DFT results

According to rVV10, C8H18N2Te4 (C2/m) (+1.5% (100) biaxial strain) has a calculated band gap of 0.50 eV.

At the r²SCAN level, the strontium platinum oxide SrPt2O6 (P-31m) shows a volume of 14.2 Å³/atom.